{"formula": "Cu/TaN/Cu via interface, fcc Cu(111) on both sides, with 4 atomic planes of rock-salt TaN(001)", "case": "films in order from the bottom, supercell of 5/3/5 surface cells, strained ≤ 2.8% to match, close-packed rows of each film at 14° then 14° to those of the film below, no misorientation between the two leads", "xc": "DFT (r2SCAN)", "remark": "this method missed its lab check; an idealized interface", "work of adhesion per unit area of the upper Cu to the TaN [J/m²]": 2.38}
{"formula": "elementary step CHNC(CH₃)NCH* → CHNC(CH₃)NC* + H* at the Al/Co-terminated (110) surface of CoAl", "xc": "harmonic transition-state theory on rev-vdW-DF2", "remark": "this method missed its lab check on barriers", "log10 of the forward rate coefficient in s⁻¹ at 200 °C": 10.7, "log10 of the forward rate coefficient in s⁻¹ at 300 °C": 11.2, "log10 of the forward rate coefficient in s⁻¹ at 400 °C": 11.5, "log10 of the backward rate constant in site⁻¹ s⁻¹ at 300 °C and unit coverages": 5.4}
{"formula": "(10-14)-oriented MgCl₂ surface", "case": "reaction Mg(acac)* + Cl* → Mg vacancy + MgCl(acac)(g) at a top Mg atom (originally bonded to 5 Cl), 1.56 nm² surface cell", "xc": "rev-vdW-DF2//r2SCAN+rVV10", "remark": "not checked against measurements", "ΔE_des of the etch product [eV]": 2.53}
{"formula": "rutile TiO2 with 1 Al for Ti and 1 Ta for Ti in 8 formula units", "case": "lowest arrangement found, (001) film at 0% biaxial strain, space group Cm, the ideal rutile cell's axes a ≤ b", "xc": "PBEsol on r2SCAN+rVV10 geometries", "remark": "this method missed its lab check", "ε∞,aa": 6.50, "ε∞ along b": 6.50, "ε^∞_cc": 7.51}